compound  symmetry  case  functional  remark  result
strontium selenite  Pnma  point defect Sb_Se, 25% Sb-doped  DFT (r2SCAN)  -  lattice constant a 12.86 Å; lattice constant b 5.703 Å; lattice constant c 4.259 Å; mean distance from the doped site to its 3 nearest neighbours 1.967 Å; change in volume per atom 1.961 %
CrPd2Au6 (100) surface  C2/m  11.5 Å slab  MACE-MPA-0 (machine-learned potential)  not the ground state  surface energy 0.90 J/m²
AuGaSe2 (010) surface  Pna21  4.3 Å slab  hybrid DFT (HSE06)  -  mean distance to the nearest neighbour 2.447 Å; distance between the film's outermost nuclei 2.486 Å; shortest distance between two atoms 2.438 Å
Zn5S2SeTe2 (010) surface  Cm  8.1 Å slab  GAM  -  electron affinity 3.42 eV